The reaction H2(g) + Cl* → H* + HCl(g) (exchange with a surface group; the two bonds swap partners) at a surface Si atom on Cl-covered Si(001)-2×1, strained by −3.0% in its plane (2.22 nm² cell) was studied in RPBE//r2SCAN+rVV10 (remark: not checked against measurements), where its adsorption energy before reaction (negative if bound) equals 0.00 eV, its reaction energy (from the separated reactants to the separated products) equals 0.42 eV, its reaction energy (from the separated reactants to the adsorbed products, before desorption) equals 0.44 eV and its desorption energy of the gaseous product equals -0.03 eV.